DFT results

Q: What does HSE06 on r2SCAN geometries give for an In atom (bonded to 5 O and 1 H; to 5 O without the defect; 1.87 Å from the defect) at an O vacancy holding one H (charge -1; as H on metal; the missing O was bonded to 3 In; nearest metals In at 1.9 Å, In at 2.0 Å, In at 2.2 Å, Zn at 3.0 Å and In at 3.1 Å) in a-InGaZnO4 (remark: such values missed their lab check, which had only other elements; a learned potential made the glass; it may ionize in a larger cell; metals trap two of the electrons, and in HSE06 such forms are almost never as stable as charge +1)?
A: The ¹¹⁵In nuclear quadrupole coupling constant (C_Q) is -263 MHz.

Q: What does rev-vdW-DF2//r2SCAN+rVV10 give for the reaction H* + H* → H2(g) (recombinative desorption; both atoms leave one Si atom) with both atoms from the first of two neighbouring top atoms that aren't dimerised (SiH-H and SiH-H) on H-terminated Si(001)-(2×1) under +3.0% biaxial strain (2.51 nm² cell) (remark: r2SCAN+rVV10 missed its lab check on barriers; includes a rearrangement after desorption; the saddle may be that of another motion)?
A: The overall kinetic barrier for reaction and desorption (largest cumulative climb between any state and a later one) is 1.87 eV.

Task: estimate the r2SCAN+rVV10 result for a rearranged form of α-cristobalite SiO2(101) with NH2, after replacing 1.2 NH2 per nm² by Cl (1.63 nm² cell) (remark: the surface is metastable, as it has a lower form).
Answer: avg. Bader partial charge prior to modification, surface Si binding 1 added Cl 3.33 e, q_Si from Bader analysis, averaged over surface Si with 1 bonded added Cl, after modification 3.30 e, avg. Si-O back bond length, surface before modification, intact bonds, surface Si with 1 added Cl 1.622 Å and dbb(Si–O), mean over intact back bonds, after modification, surface Si bonded to 1 added Cl 1.608 Å

Q: What does LAK + Landauer transport give for C at the symmetric Σ3 (111)[1-10] tilt GB in body-centered cubic Mo (interstitial, 2.91 solute atoms per nm²) (remark: the same calculation in r2SCAN missed its lab check on pure metals' clean boundaries; may not be converged)?
A: The RA_doped − RA_clean is 0.094 fΩ m², the area-normalized resistance is 0.901 fΩ m², the electron reflection coefficient R (mean) is 51.2 % and the area-normalized Landauer conductance is 0.5679 ×10¹⁵ S/m².

Task: estimate the r2SCAN+rVV10 result for Ta on free-standing 1L h-BN with an H-passivated single-ring hexavacancy, one H on each of its 6 edge atoms (where it lands) (remark: this method missed its lab check).
Answer: normal distance to the central plane of the 2D layer 1.26 Å

Task: estimate the PBE0-D3(BJ)//ωB97X-D3(BJ) result for O⁻ formation from gas-phase OsO by electron attachment with loss of atomic Os (remark: not checked against measurements; a ground state's spin is unsure; lacks the spin-orbit correction).
Answer: thermochemical onset at 0 K 3.64 eV

Q: What does DD-PBE0 on HSE06 geometries give for interstitial H next to interstitial H in wurtzite AlN (P63mc) (charge -1, spin 1/2, about C3v symmetry, nucleus: H with 3 Al at 1.75 to 1.76 Å, part of the defect, 2.22 Å from the atom with the most spin) (remark: this charge is never the stable one)?
A: The isotropic component of the ¹H hyperfine tensor is 5.77 MHz, the ¹H anisotropic hyperfine constant b (A∥ = a + 2b) is 3.94 MHz and the integrated spin magnetization in the atom's Voronoi volume is 0.001 electrons.

Q: What does harmonic transition-state theory on rev-vdW-DF2 give for the reaction RuO(tmm)* → RuO* + tmm* on Ru(10-15) (tmm: trimethylenemethane) (remark: this method missed its lab check on barriers)?
A: The log10 k_fwd (s⁻¹) at 200 °C is 6.5, the log10 k_fwd (s⁻¹) at 300 °C is 7.6, the log10 k_fwd (s⁻¹) at 400 °C is 8.5 and the log10 kb (s⁻¹ per site, unit coverages) at 300 °C is 7.3.

Q: What does ωB97X-D3(BJ) give for gaseous CCl2BrI⁻ (doublet, anion of: bromodichloroiodomethane)?
A: The C–Cl interatomic distance (central atom to ligand) is 1.755 Å, the R_C–Br is 1.930 Å, the R_C–I is 2.774 Å, the Br–C–Cl valence angle is 110 degrees, the Br–C–I valence angle is 109 degrees and the chlorine–carbon–chlorine angle is 110 degrees.

Task: estimate the rev-vdW-DF2 result for arsenopyrite-type RhP2 (P21/c).
Answer: V/N 15.2 Å³/atom

Task: estimate the r2SCAN+rVV10//rev-vdW-DF2 result for the CHNH* → CNH* + H* step on the Si-terminated IrSi(011) slab (axes b < a < c) (remark: not checked against measurements).
Answer: reaction energy with each species adsorbed separately 0.46 eV

Q: What does unimolecular rate theory on ωB97M(2)//PBE0-D3(BJ) give for gaseous PtF4 (10 Pa in 100 Pa of N2) (remark: the same calculation in ωB97M-V missed its lab check on main-group rates; spin-orbit coupling is treated only roughly)?
A: The lg(k_upper / s⁻¹) at 100 °C, one-step unimolecular decomposition, sum over channels is -22.7, the lg(k_upper / s⁻¹) at 200 °C, one-step unimolecular decomposition, sum over channels is -15.0, the lg(k_upper / s⁻¹) at 300 °C, one-step unimolecular decomposition, sum over channels is -10.1, the lg(k_upper / s⁻¹) at 400 °C, one-step unimolecular decomposition, sum over channels is -6.8 and the lower bound on the temperature at which the total one-step unimolecular decomposition rate reaches 0.01 s⁻¹ is 635 °C.

Q: What does transition-state theory on PBEsol with r2SCAN+rVV10's prefactor give for a single Ru adatom on the Cu_0.75Al_0.25 top layer of Cu(100) (remark: not checked against measurements; the added element's arrangement is assumed; the prefactor is assumed, and may be tenfold off)?
A: The site-exchange rate per path with a top-layer atom, 25 °C is 0.38 s⁻¹, the site-exchange rate per path with a top-layer atom, 100 °C is 150 s⁻¹, the site-exchange rate per path with a top-layer atom, 250 °C is 140000 s⁻¹ and the site-exchange rate per path with a top-layer atom, 400 °C is 6.2e+06 s⁻¹.

Q: What does detailed balance with unit sticking on rev-vdW-DF2 give for cyclo[C(CH3)CH2CH2CH2CH] adsorbed on Al/Sc-terminated Al3Sc(111) (remark: this method missed its lab check on binding energies)?
A: The log10 k_des (s⁻¹) at 200 °C is 10.2, the log10 k_des (s⁻¹) at 300 °C is 11.3 and the log10 k_des (s⁻¹) at 400 °C is 12.0.

Task: estimate the DLPNO-CCSD(T)/CBS//B3LYP-D4 plus ωB97M-V/SMD solvation with no outer waters result for the displacement of H2O from [Au(H2O)4]³⁺ by NH3 to form [Au(NH3)(H2O)3]³⁺ in aqueous solution (remark: the same calculation in ωB97M-V/SMD missed its lab check; the method's mean absolute error on like measurements is 9.5 log units).
Answer: log10 of the complex formation constant at 25 °C 23.9

Task: estimate the r2SCAN+rVV10 result for a Re_W center in 2H-WS2 (P63/mmc) (remark: this charge state isn't settled).
Answer: QTAIM charge of the Re atom with the defect in the +1 charge state 1.04 e and QTAIM charge of the Re atom with the defect in the -1 charge state 0.95 e

Q: What does r2SCAN+rVV10 give for H2 adsorbed on a free monolayer of WSe2 (coverage 0.66 per nm², intact) (remark: not checked against measurements)?
A: The adsorption energy, negative when adsorption is favourable is -0.03 eV.

Task: estimate the PW6B95-D3(BJ)//ωB97X-D3(BJ) result for the gas-phase reaction HfCp2Cl2 + Si(OH)3(Si(OH)3) → Hf(Si(OH)3)Cp2Cl + SiCl(OH)3 (second reactant: a molecular model of an oxygen vacancy, which is an Si-Si bond; surface modeled: silica) (remark: not checked against measurements; another of the model's groups binds in the highest saddle, which may lie too low).
Answer: enthalpy of activation at 298 K (singlet pathway, from separated reactants) 99.8 kJ/mol

Task: estimate the ωB97M-V//ωB97X-D3(BJ) result for the gas-phase ion-pair formation e⁻ + SiH3(vinyl) → SiH3⁻ + C2H3⁺ + e⁻ (remark: not checked against measurements).
Answer: thermochemical onset at 0 K 11.14 eV

Task: estimate the ωB97X-D3(BJ) result for the reactant complex of the gas-phase protolysis SiH2Cl2 + HN(CH3)2 → SiH2ClN(CH3)2 + HCl (singlet).
Answer: distance between the Si and Cl atoms whose bond is broken in the reaction 2.08 Å, Mayer bond order for the silicon–chlorine bond that undergoes cleavage in the reaction 1.06, distance between the H and N atoms whose bond is broken in the reaction 1.02 Å, Mayer bond order for the hydrogen–nitrogen bond that undergoes cleavage in the reaction 0.95, r(Si–N) for the bond made in the reaction 2.20 Å and bond order (Mayer) of the Si–N bond formed on going from reactants to products 0.41

Task: estimate the ωB97M-V/SMD//B3LYP-D4 with no outer waters result for the aqueous conversion of [Co(C2H7O7P2)(H2O)4]⁺ (octahedral, quartet, ligand bound by 2 phosphoryl O, protonated at alcohol O and phosphoryl O ×3) to [Co(C2H7O7P2)(H2O)5]⁺ (octahedral, quartet, ligand bound by 1 phosphoryl O, protonated at alcohol O and phosphoryl O ×3) (balanced by liquid water; ligand, in any protonation state: 1-hydroxyethane-1,1-diphosphonate) (remark: not checked against measurements).
Answer: ΔG⦵ at 25 °C 4.9 kJ/mol

Task: estimate the HSE06 result for an adatom of Ti on free-standing monolayer GaSe (remark: the same atoms are lower as another defect; such values missed their lab check).
Answer: charge-state transition level (1+/0) referenced to the VBM 1.30 eV, charge-state transition level (1+/0) under the CBM 1.55 eV, position of the +1/0 defect transition level relative to E_vac -5.01 eV, charge-state transition level (0/1−) referenced to the VBM 2.28 eV, charge-state transition level (0/1−) under the CBM 0.57 eV and position of the 0/-1 defect transition level relative to E_vac -4.03 eV

Q: What does transition-state theory on HSE06-D3(BJ)//r2SCAN+rVV10 give for the reaction C3H9Si* + H2O → C3H10OSi + H* at a full inhibitor layer of methoxytrimethylsilane (bound by SiMe3(OMe) + H* → SiC3H9* + CH4O; 2.5 per nm²) on amorphous HfO2 with 6.7 OH/nm² (1.19 nm² cell, gas at 10 Pa) (remark: r2SCAN+rVV10 missed its lab check on layers' densities and losses; one patch of a glass that a learned potential made; with estimated vibrations)?
A: The log10 of the site-normalized net reaction rate in s⁻¹ at 150 °C, with competing channels neglected is -14.3, the log10 of the site-normalized net reaction rate in s⁻¹ at 250 °C, with competing channels neglected is -11.5, the log10 of the site-normalized net reaction rate in s⁻¹ at 350 °C, with competing channels neglected is -9.6 and the log10 of the site-normalized net reaction rate in s⁻¹ at 450 °C, with competing channels neglected is -8.2.

Task: estimate the optB88-vdW on rev-vdW-DF2 geometries result for an ordered monolayer of the carboxylic acid C9H18O2 (R-COOH → RCOO* + H*, R = octyl, H* on a surface anion) on bare (101)-oriented anatase TiO2 substrate (3.45 molecules per nm², 2 per cell) (remark: this kind of calculation missed its lab check; such changes were mostly too negative; protons moved, so the layer isn't quite the equation's product).
Answer: work function shift ΔΦ on coating (vacuum-level step, excluding band bending) -1.49 eV

Task: estimate the RPBE//rev-vdW-DF2 result for HF(ads) on NiSi2(111) with Si termination (remark: the same calculation in rev-vdW-DF2 missed its lab check).
Answer: surface binding energy of the adsorbate, Eb (negative if bound) -0.06 eV

Q: What does RPBE on rescaled r2SCAN geometries give for a free-standing 3.13 nm thick (001) film of MoSi2 (I4/mmm) (24 atomic layers, both faces Si-terminated and cut 1.29 Å above the next Mo layer, 300 K, current along [110]) (remark: not checked against measurements)?
A: The ballistic-limit G/W (chemical potential shift Δμ = -0.2 eV) is 8.01 G₀/nm, the ballistic-limit G/W (chemical potential shift Δμ = -0.1 eV) is 6.30 G₀/nm, the ballistic-limit G/W (chemical potential shift Δμ = +0.1 eV) is 8.14 G₀/nm and the ballistic-limit G/W (chemical potential shift Δμ = +0.2 eV) is 9.32 G₀/nm.

Q: What does transition-state theory on HSE06-D3(BJ)//r2SCAN+rVV10 give for methoxo(methyl)bis(methylcyclopentadienyl)hafnium adsorbed on hydroxylated monoclinic ZrO2(-111), with 4.5 bridging OH per nm² (1.33 nm² cell, gas at 10 Pa) (remark: not checked against measurements; includes a rearrangement of the surface)?
A: The common logarithm of the fraction of sites occupied by the intact molecule at equilibrium at 250 °C, disregarding reactions is -0.5.

Q: What does harmonic transition-state theory on optB88-vdW//rev-vdW-DF2 give for dissociation of adsorbed WOI into WO* and I* on Si-terminated t-WSi2(112) (tetragonal) (remark: the same calculation in rev-vdW-DF2 missed its lab check on barriers; the surface itself rearranges)?
A: The log10 k_fwd (s⁻¹) at 200 °C is 6.1, the log10 k_fwd (s⁻¹) at 300 °C is 7.2, the log10 k_fwd (s⁻¹) at 400 °C is 8.0 and the log10 kb (s⁻¹ per site, unit coverages) at 300 °C is 8.1.

Q: What does rev-vdW-DF2//r2SCAN+rVV10 give for the reaction Ru(dmbd)(CO)3 → Ru(dmbd)(CO)2* + CO* (Ru(dmbd)(CO)3 = tricarbonyl(2,3-dimethylbutadiene)ruthenium) at a full inhibitor layer of acetylacetone (enol) (bound by Hacac → C5H7O2* + ½ H2; 3.4 per nm²), less one molecule per cell, on TiN (100), bare (1.78 nm² cell) (remark: not checked against measurements; its electronic state is in doubt)?
A: The activation barrier relative to the adsorbed state is 1.52 eV.

Task: estimate the HSE06 (relaxed in HSE06) result for the self-trapped-hole peroxide state (q = +2) in a-In-Ga-Zn-O with In:Ga:Zn = 1:3:6 (on atoms within a few Å of an O site at the top of the valence band, originally bonded to Zn at 1.95 Å, Zn at 1.96 Å, Zn at 2.04 Å, Zn at 2.06 Å, Fermi level at the conduction band minimum, against the perfect film) (remark: a learned potential made the glass; not checked against measurements, and a related check on crystals missed; one site in one model).
Answer: E_f (q = +2) 4.36 eV

Task: estimate the r2SCAN + T-matrix and Boltzmann transport result for a Sb_Ga center in zinc-blende GaP (F-43m) (neutral) (remark: this method missed its lab check; its structure depends on the supercell's size).
Answer: defect concentration nd that lowers κL by 10% at 300 K 4.9e+17 cm^-3 and defect concentration nd that lowers κL by 50% at 300 K 1.1e+19 cm^-3

Q: What does r2SCAN give for LiTaO3 (R3c) (LiNbO3-type structure, in uniaxial strain normal to (11-20), lateral lattice held)?
A: The ρv² of the slowest elastic wave at 7.5% elongation is 18.2 GPa.